{"formula": "Pb_Ga in free-standing monolayer GaS", "xc": "r²SCAN+rVV10", "remark": "a lower bound, as the guest's own compounds aren't counted; not checked against measurements", "E_f (q = 0, Ga-rich, μ_Pb = μ(fcc Pb)) [eV]": 2.31, "E_f (q = 0, S-rich, μ_Pb = μ(fcc Pb)) [eV]": 0.85}
{"formula": "an adatom of Nb on free-standing monolayer 2H-WSe2", "xc": "HSE06", "remark": "the same atoms are lower as another defect; not checked against measurements", "formation energy of the neutral defect relative to bulk bcc Nb [eV]": 4.95}
{"formula": "Cl on S's site beside Cl on S's site in the same plane in free-standing monolayer 2H-MoS2", "xc": "HSE06", "remark": "a lower bound, as the guest's own compounds aren't counted; not checked against measurements", "defect formation energy in the neutral charge state, Mo-rich limit, Cl2 gas as the Cl reservoir [eV]": -0.65, "defect formation energy in the neutral charge state, S-rich limit, Cl2 gas as the Cl reservoir [eV]": 2.27}
{"formula": "Se site substituted by CH in free-standing 2D 1T-HfSe2", "xc": "HSE06", "remark": "depends on the cell's size; not checked against measurements", "formation energy when neutral (from graphite, H2 gas and solid Se) [eV]": 3.23}